Simulation summary

antimony pentoxide (Sb2O5) in Fdd2, under biaxial strain of +2% in the (001) plane, other dimensions fixed by DFT-r2SCAN -> energy relative to the unstrained cell 6.801 meV/atom, mean in-plane stress, positive in tension 3.755 GPa
Y6MoO12 in R-3, +3% shear strain between [11-20] and [1-100] by PET-OMAD-S+D3(BJ) (machine-learned potential) -> energy relative to the unstrained cell 2.432 meV/atom, shear stress 1.966 GPa
fluorite-type strontium chloride, -0.8% [110] uniaxial strain by r2SCAN+D3(BJ) -> energy relative to the unstrained cell 0.188 meV/atom, uniaxial stress, positive in tension -0.267 GPa
CN2O2Y2 in P6_3/mmc, +0.75% [0001] uniaxial strain by DFT-PBEsol -> energy relative to the unstrained cell 0.453 meV/atom, uniaxial stress, positive in tension 1.419 GPa
K2NaLiSSe in Pmm2, -0.5% biaxial strain in the (100) plane by r2SCAN+D3(BJ) -> energy relative to the unstrained cell 0.215 meV/atom, mean in-plane stress, positive in tension -0.286 GPa
HfMgO6ScY in R3, under biaxial strain of -3.6% in the (0001) plane, other dimensions fixed by DFT (LDA) -> energy relative to the unstrained cell 45.28 meV/atom, mean in-plane stress, positive in tension -18.56 GPa
ordered MgS0.5Se0.5 in R-3m, -2% isotropic strain within the (0001) plane by DFT-r2SCAN -> energy relative to the unstrained cell 8.233 meV/atom, mean in-plane stress, positive in tension -3.544 GPa
Cs2NaIrCl6 in Fm-3m, +1.6% uniaxial strain along [110] by vdW-DF3-opt2 -> energy relative to the unstrained cell 0.715 meV/atom, uniaxial stress, positive in tension 0.551 GPa